DFT results

- IGZO (P2/m, no. 10), Va_{O}–Va_{O} center, Ga and Zn ordered in rows, charge +2, on the O site with 1 Zn at 1.98 Å and 3 In at 2.15 to 2.17 Å, atom: In with 4 O at 2.16 to 2.30 Å, 2.0 Å from the defect: r²SCAN (remark: the vacancy's electrons may be shared out unevenly) Bader charge of In (ground state) 1.35 e, change in the Bader charge of In (from the perfect crystal) -0.59 e
- bixbyite indium oxide (Ia-3, no. 206), W_{In} defect, charge +3, on the In site with 6 O at 2.13 to 2.23 Å, atom: In with 6 O at 2.13 to 2.40 Å, 3.4 Å from the defect: r²SCAN Bader charge of In (ground state) 1.94 e, change in the Bader charge of In (from the perfect crystal) 0.00 e
- bare InP(110), surface In atom (bonded to 3 P, and to N of the adsorbate; 0.1 Å below the adsorbate-free surface's top heavy atom) beside the adsorbed product of the step SiMe3(NMe2) → SiMe3* + NMe2*, coverage 0.68 per nm²: r2SCAN on r2SCAN+rVV10 geometries (remark: the product may have lower forms) Bader charge of In (ground state) 1.12 e, Bader charge of In (with the core hole, counting its charge) 1.31 e